First-principles data

Sc3Ru3Ge2Si (space group P-62m) by MVS -> electronic density of states near the Fermi level (within about 0.4 eV) 0.291 states/eV per atom
ordered CaRhSi$_{0.5}$Ge$_{0.5}$N (space group #11) by HSE06 -> electronic density of states near the Fermi level (within about 0.4 eV) 0.138 states/eV per atom
C3 Si7 (space group #119), neutral silicon vacancy (site 3 of 4), simulation box of 50 atoms by LDA -> electronic density of states near the Fermi level (within about 0.4 eV) 0.086 states/eV per atom
In3GaBi4 (space group P-43m), Zn substituting for Ga, 1 in 4 by HISS -> electronic density of states near the Fermi level (within about 0.4 eV) 0.337 states/eV per atom
Y$_2$Ge$_3$ (yttrium germanide) (space group #71), neutral germanium vacancy (9-fold site), simulation box of 25 atoms by PBEsol -> electronic density of states near the Fermi level (within about 0.4 eV) 0.393 states/eV per atom
MAX-phase Ti$_2$AlN, lead at the titanium position, x_Pb = 2.78% by r2SCAN -> electronic density of states near the Fermi level (within about 0.4 eV) 0.419 states/eV per atom
Sr$_2$RuZnO$_6$ (strontium ruthenium zinc oxide) (space group #12) by PBEsol -> electronic density of states near the Fermi level (within about 0.4 eV) 0.387 states/eV per atom, spin polarization near E$_F$ 65.02 %, largest local magnetic moment (spin contribution) 1.060 Bohr magnetons
La$_2$Pd$_6$Al intermetallic (space group #164) by r2SCAN -> electronic density of states near the Fermi level (within about 0.4 eV) 0.302 states/eV per atom
YCo2P2 (space group P-3m1), C substituting for P, 1 in 12 by PBEsol -> electronic density of states near the Fermi level (within about 0.4 eV) 0.659 states/eV per atom
ordered Ta$_{0.5}$Nb$_{0.5}$VN$_2$ (space group #187), carbon at the nitrogen position (next to 3 Ta and 3 V), site fraction 1/16 by vdW-DF-cx -> electronic density of states near the Fermi level (within about 0.4 eV) 0.349 states/eV per atom
MnRuNiAl intermetallic (space group #216) by PBEsol -> electronic density of states near the Fermi level (within about 0.4 eV) 0.704 states/eV per atom, spin polarization near E$_F$ 57.68 %, largest local magnetic moment (spin contribution) 3.056 Bohr magnetons
BaAu$_2$InBi intermetallic (space group #119) by optB88-vdW -> electronic density of states near the Fermi level (within about 0.4 eV) 0.476 states/eV per atom
1T-ZrTe$_2$ (space group #164) by optB88-vdW -> electronic density of states near the Fermi level (within about 0.4 eV) 0.297 states/eV per atom
Ba$_2$PtZn$_2$ intermetallic (space group #12), palladium at the platinum position, site fraction 1/6 by HSE06 -> electronic density of states near the Fermi level (within about 0.4 eV) 0.555 states/eV per atom
RuNi$_3$Si$_4$ (ruthenium nickel silicide) (space group #146), antimony at the silicon position (next to 6 Ni, 1 Ru and 6 Si), site fraction 1/16 by r²SCAN+SOC -> electronic density of states near the Fermi level (within about 0.4 eV) 0.295 states/eV per atom
CaMg$_3$Bi$_3$ intermetallic (space group #148), neutral calcium antisite on the magnesium site, simulation box of 28 atoms by HSE06 -> electronic density of states near the Fermi level (within about 0.4 eV) 0.446 states/eV per atom
Sr2CeIrO6 (space group P21/c) by r2SCAN -> electronic density of states near the Fermi level (within about 0.4 eV) 0.270 states/eV per atom, spin polarization near E$_F$ -71.44 %, largest local magnetic moment (spin contribution) 0.482 Bohr magnetons
Ca2Mg3Pd (space group R-3m) by WC -> electronic density of states near the Fermi level (within about 0.4 eV) 0.632 states/eV per atom, G$_{VRH}$ 22.47 GPa, Hill Young's modulus E$_H$ 57.49 GPa, second-order elastic constant C$_{11}$ 71.27 GPa, second-order elastic constant C$_{12}$ 30.02 GPa, second-order elastic constant C$_{13}$ 26.72 GPa
Co2 Cu3 Rh1 Si6 Zr3 (space group #22) by BEEF-vdW -> electronic density of states near the Fermi level (within about 0.4 eV) 0.612 states/eV per atom
LaPt$_4$Au$_8$ intermetallic (space group #139), silver at the platinum position, x_Ag = 25% by r2SCAN -> electronic density of states near the Fermi level (within about 0.4 eV) 0.313 states/eV per atom
PtBi$_2$Se (platinum bismuth selenide) (space group #166), chlorine at the selenium position, site fraction 1/7 by LDA -> electronic density of states near the Fermi level (within about 0.4 eV) 0.494 states/eV per atom
SrCuGa$_6$ intermetallic (space group #123), neutral gallium vacancy (next to 2 Cu and 3 Ga), simulation box of 32 atoms by PBEsol -> electronic density of states near the Fermi level (within about 0.4 eV) 0.289 states/eV per atom
Cu$_6$SnO$_8$ (copper tin oxide) (space group #225), neutral interstitial tin, simulation box of 30 atoms by HSE06 (remark: doubtful: the run may have ended in a false, metastable or unconverged electronic or spin state) -> electronic density of states near the Fermi level (within about 0.4 eV) 0.322 states/eV per atom
As1 Cu3 Se4 (space group #121), bismuth at the selenium position, site fraction 1/16 by HSE06 -> electronic density of states near the Fermi level (within about 0.4 eV) 0.199 states/eV per atom